Calculations on ScIn2AlO6 in R3 with MACE-MPA-0+D3(BJ) (machine-learned potential) yield a bulk modulus of 176 GPa. With HSE06 hybrid DFT, we obtain for the (11-20) surface of Mg3ZnO4 in R-3m (4.5 Å film) an electron affinity of 3.17 eV.